Y3CoSi3 (C2/m), (001) surface, ending in Y over Si and, on the other side, ending in YSi over YSi by DFT-r2SCAN -> avg. surface energy γ$_{s}$ 1.25 J m-2, average isotropic surface stress (positive = tensile) 2.1 N/m
Cu$_{3}$SiO$_{4}$ (I$\bar{4}$2m, no. 121), (111) facet, O-terminated, with CuSi beneath and, on the other side, O-terminated, with 2 Cu beneath by DFT-r2SCAN -> avg. surface energy γ$_{s}$ 0.71 J m-2, average isotropic surface stress (positive = tensile) 0.9 N/m
YbIrIn$_{5}$ intermetallic (P4/mmm, no. 123), (001) facet, terminated by 2 In, with Ir beneath and, on the other side, YbIn-terminated, with 2 In beneath by DFT-r2SCAN -> avg. surface energy γ$_{s}$ 0.94 J m-2, average isotropic surface stress (positive = tensile) 1.3 N/m
SrCa3Mg8 (R3m), (0001) surface, ending in 3 Mg over Ca, Mg, Ca, 3 Mg and Ca and, on the other side, ending in Sr over Mg by DFT-r2SCAN -> avg. surface energy γ$_{s}$ 0.69 J m-2, average isotropic surface stress (positive = tensile) 0.5 N/m
half-Heusler HfIrSb, (331) facet, Sb-terminated, with Ir beneath and, on the other side, Hf-terminated, with Ir beneath by DFT-r2SCAN -> avg. surface energy γ$_{s}$ 1.93 J m-2, average isotropic surface stress (positive = tensile) 1.7 N/m
ErMn$_{2}$ intermetallic (P6$_{3}$/mmc, no. 194), (10$\bar{1}$1) facet, Mn-terminated, with Mn and ErMn beneath and, on the other side, Er-terminated, with Er and 2 Mn beneath by DFT-r2SCAN -> avg. surface energy γ$_{s}$ 1.59 J m-2, average isotropic surface stress (positive = tensile) 0.8 N/m
LaIr2SnP (P4/nmm), (001) surface, ending in half a plane of La over Ir and, on the other side, ending in half a plane of La over Sn by DFT-r2SCAN -> avg. surface energy γ$_{s}$ 1.44 J m-2, average isotropic surface stress (positive = tensile) 0.8 N/m
Ca$_{3}$Rh$_{4}$Al$_{12}$ intermetallic (P6$_{3}$/mmc, no. 194), (10$\bar{1}$1) facet, Al-terminated, with Al and 2 Ca beneath and, on the other side, terminated by 4 Al, with 2 Al beneath by DFT-r2SCAN -> avg. surface energy γ$_{s}$ 1.49 J m-2, average isotropic surface stress (positive = tensile) 1.8 N/m
Y$_{3}$Zn$_{9}$Al$_{2}$ intermetallic (Immm, no. 71), (011) facet, Zn-terminated, with Zn and YZnAl beneath and, on the other side, Zn-terminated, with YZnAl beneath by DFT-r2SCAN -> avg. surface energy γ$_{s}$ 1.28 J m-2, average isotropic surface stress (positive = tensile) -0.2 N/m
Cu2Ga2TeS3 (C2), (001) surface, ending in Cu over Te and, on the other side, ending in S over Ga by DFT-r2SCAN -> avg. surface energy γ$_{s}$ 0.46 J m-2, average isotropic surface stress (positive = tensile) 0.4 N/m
Y2Mo2C3 (C2/m), (100) surface, ending in C over Y and, on the other side, ending in Y over Mo by DFT-r2SCAN -> avg. surface energy γ$_{s}$ 2.39 J m-2, average isotropic surface stress (positive = tensile) 0.0 N/m
LaPt$_{2}$B$_{2}$C (I4/mmm, no. 139), (001) facet, B-terminated, with 2 Pt beneath and, on the other side, LaC-terminated, with B beneath by DFT-r2SCAN -> avg. surface energy γ$_{s}$ 1.81 J m-2, average isotropic surface stress (positive = tensile) 1.0 N/m
copper magnesium tin telluride (Cu$_{2}$MgSnTe$_{4}$) (I$\bar{4}$2m, no. 121), (110) facet, Cu$_{2}$Te$_{2}$-terminated, with MgSnTe$_{2}$ beneath and, on the other side, MgSnTe$_{2}$-terminated, with Cu$_{2}$Te$_{2}$ beneath by r2SCAN+rVV10 -> avg. surface energy γ$_{s}$ 0.53 J m-2, average isotropic surface stress (positive = tensile) 0.5 N/m
HoNiB4 (I4/mmm), (101) surface, ending in 2 B over 2 Ni and, on the other side, ending in NiB2 over Ho by DFT-r2SCAN -> avg. surface energy γ$_{s}$ 2.66 J m-2, average isotropic surface stress (positive = tensile) 2.2 N/m
Fe2P-type Pt$_{2}$Ge (P$\bar{6}$2m, no. 189), (0001) facet, Pt$_{3}$Ge$_{2}$-terminated, with Pt$_{3}$Ge beneath and, on the other side, Pt$_{3}$Ge-terminated, with Pt$_{3}$Ge$_{2}$ beneath by DFT-r2SCAN -> avg. surface energy γ$_{s}$ 1.36 J m-2, average isotropic surface stress (positive = tensile) 2.0 N/m
barium vanadium oxide (Ba$_{12}$V$_{4}$O$_{19}$) (C2/m, no. 12), (111) facet, O-terminated, with 2 O beneath and, on the other side, terminated by 2 O, with Ba and BaO$_{2}$ beneath by DFT-r2SCAN -> avg. surface energy γ$_{s}$ 0.57 J m-2, average isotropic surface stress (positive = tensile) 0.2 N/m
titanium sulfide (Ti$_{8}$S$_{3}$) (C2/m, no. 12), (100) facet, S-terminated, with Ti, Ti and S beneath and, on the other side, Ti-terminated, with S (out of TiS), Ti and Ti beneath by DFT-r2SCAN -> avg. surface energy γ$_{s}$ 1.71 J m-2, average isotropic surface stress (positive = tensile) 0.9 N/m
Y$_{2}$MnCoSi$_{2}$C (Cm, no. 8), (20$\bar{1}$) facet, C-terminated, with Y and Mn beneath and, on the other side, Y-terminated, with Co beneath by DFT-r2SCAN -> avg. surface energy γ$_{s}$ 1.99 J m-2, average isotropic surface stress (positive = tensile) 0.6 N/m
L21 Zr$_{2}$TiAl, (100) facet, TiAl-terminated, with 2 Zr beneath and, on the other side, terminated by 2 Zr, with TiAl beneath by DFT-r2SCAN -> avg. surface energy γ$_{s}$ 1.74 J m-2, average isotropic surface stress (positive = tensile) 2.4 N/m
hafnium cobalt silicide (Hf$_{6}$Co$_{16}$Si$_{7}$) (Fm$\bar{3}$m, no. 225), (100) facet, terminated by 4 Co, with Hf beneath and, on the other side, terminated by 4 Co, with Hf$_{4}$Si$_{3}$ beneath by DFT-r2SCAN -> avg. surface energy γ$_{s}$ 2.81 J m-2, average isotropic surface stress (positive = tensile) 1.2 N/m
HfZrAs$_{2}$Te$_{2}$ (Imm2, no. 44), (001) facet, Te-terminated, with Hf beneath and, on the other side, Te-terminated, with Zr beneath by DFT-r2SCAN -> avg. surface energy γ$_{s}$ 1.11 J m-2, average isotropic surface stress (positive = tensile) 0.8 N/m
ScZr$_{2}$Cu$_{3}$Al$_{3}$ intermetallic (Amm2, no. 38), (131) facet, CuAl-terminated, with Zr beneath and, on the other side, terminated by 2 Cu, with ScZr beneath by DFT-r2SCAN -> avg. surface energy γ$_{s}$ 1.75 J m-2, average isotropic surface stress (positive = tensile) 1.6 N/m
Ge5AsTe4 (I4/mmm), (101) surface, ending in half a plane of Ge over Te, Ge, Te, Ge and Te and, on the other side, ending in half a plane of Ge over Te, Ge and As by r2SCAN+rVV10 -> avg. surface energy γ$_{s}$ 0.37 J m-2, average isotropic surface stress (positive = tensile) -0.1 N/m
In$_{3}$AsSe$_{3}$ (Cm, no. 8), (20$\bar{1}$) facet, Se-terminated, with In beneath and, on the other side, In-terminated, with As beneath by r2SCAN+rVV10 -> avg. surface energy γ$_{s}$ 0.57 J m-2, average isotropic surface stress (positive = tensile) 0.3 N/m
zirconium zinc carbide (Zr$_{3}$Zn$_{3}$C) (Fd$\bar{3}$m, no. 227), (111) facet, Zn$_{3}$C-terminated, with Zn beneath and, on the other side, Zn-terminated, with 3 Zr beneath by DFT-r2SCAN -> avg. surface energy γ$_{s}$ 2.00 J m-2, average isotropic surface stress (positive = tensile) 0.3 N/m
magnesium iron tin oxide (MgFeSn$_{2}$O$_{6}$) (P1, no. 1), (1$\bar{1}$1) facet, O-terminated, with 2 O beneath by r2SCAN+U -> avg. surface energy γ$_{s}$ 1.12 J m-2, average isotropic surface stress (positive = tensile) 1.7 N/m
nickel iridium oxide (NiIr$_{3}$O$_{6}$) (P2/m, no. 10), (001) facet, terminated by 2 O, with NiIr beneath and, on the other side, Ir$_{2}$O$_{2}$-terminated, with 2 O beneath by DFT-r2SCAN -> avg. surface energy γ$_{s}$ 1.72 J m-2, average isotropic surface stress (positive = tensile) 0.0 N/m
VCr$_{2}$Ga intermetallic (Ama2, no. 40), (011) facet, Cr-terminated, with Cr$_{2}$Ga beneath and, on the other side, VCrGa-terminated, with V beneath by DFT-r2SCAN -> avg. surface energy γ$_{s}$ 1.99 J m-2, average isotropic surface stress (positive = tensile) 1.2 N/m
FeNiAl$_{2}$ intermetallic (P4/mmm, no. 123), (001) facet, FeNi-terminated, with 2 Al beneath and, on the other side, terminated by 2 Al, with FeNi beneath by DFT-r2SCAN -> avg. surface energy γ$_{s}$ 2.53 J m-2, average isotropic surface stress (positive = tensile) 2.2 N/m
barium platinum antimonide (BaPt$_{2}$Sb$_{2}$) (C2/m, no. 12), (11$\bar{1}$) facet, Sb-terminated, with Pt beneath and, on the other side, Sb-terminated, with Pt and Sb beneath by DFT-r2SCAN -> avg. surface energy γ$_{s}$ 0.72 J m-2, average isotropic surface stress (positive = tensile) 0.9 N/m
SrCaAu$_{4}$ intermetallic (P6/mmm, no. 191), (0001) facet, Sr-terminated, with 2 Au beneath and, on the other side, terminated by 2 Au, with Ca beneath by DFT-r2SCAN -> avg. surface energy γ$_{s}$ 0.87 J m-2, average isotropic surface stress (positive = tensile) 0.1 N/m
BeSiSb$_{2}$ (I$\bar{4}$2d, no. 122), (001) facet, terminated by a half layer of BeSi, with 2 Sb beneath by r2SCAN+rVV10 -> avg. surface energy γ$_{s}$ 1.00 J m-2, surface LUMO depth below the bulk conduction band minimum 0.30 eV, average isotropic surface stress (positive = tensile) 1.2 N/m